## amorphous ternary oxide containing indium and gallium in a mole ratio of 2 to 1, O atom (neighbours Ga at 1.86 Å (which has 4 O), In at 2.04 Å (5 O), In at 2.13 Å (6 O); 3.12 Å from the defect) at an O vacancy holding one H (charge -1; as H on metal; the missing O was bonded to 2 In and 1 Ga; nearest metals In at 1.8 Å, In at 2.2 Å, Ga at 2.9 Å, Ga at 3.2 Å and Ga at 3.2 Å)
HSE06 ΔSCF on r2SCAN geometries results
remark: not checked against measurements; a learned potential made the glass; it may ionize in a larger cell; metals trap two of the electrons, and in HSE06 such forms are almost never as stable as charge +1; without the cell's charged background, about 0.2 eV higher per unit of positive charge
O 1s XPS binding energy shift vs. the mean over O atoms in the defect-free film: 0.04 eV

## amorphous In-Ga-Zn oxide (In:Ga:Zn = 2:1:2), Ga atom (bonded to 4 O at 1.81 to 1.95 Å), defect-free, quenched sample 4
r2SCAN results
remark: such values missed their lab check; a learned potential made the glass
⁷¹Ga quadrupole coupling C_Q (eQV_zz/h): 21.4 MHz
EFG tensor asymmetry: 0.37

## MoSi2 (space group I4/mmm), interstitial silver diffusion
optB86b-vdW on r2SCAN geometries results
remark: not checked against measurements; may not be converged with the cell's size
E_sol of Ag at the highest saddle point (μ_Ag = E_bulk): 8.67 eV

## isolated neutral Nb–Cd atom pair, most stable electronic state found, E = 0 for the dissociated atoms
scalar-relativistic ωB97M-V results
remark: not checked against measurements
interatomic potential at 0.3 Å: 11512.8 eV
interatomic potential at 0.35 Å: 7918.4 eV
interatomic potential at 0.4 Å: 5460.9 eV
interatomic potential at 0.45 Å: 3873.3 eV
interatomic potential at 0.5 Å: 2844.9 eV
interatomic potential at 0.6 Å: 1636.9 eV